Calculated properties

According to DFT-r2SCAN, CdAs₂O₆ (space group P3̄1m) (evaluated at temperature T = 600 K) has a cubic-to-harmonic force ratio in percent at classical thermal displacements of 15, a four-phonon scattering as a percentage of all scattering of heat-carrying phonons of 12 and a tunnelling contribution as a percentage of thermal conductivity of 8.